Computed values

[r²SCAN] MgPdAu2 (P4/mmm): total magnetic moment per atom = 0.00 Bohr magnetons per atom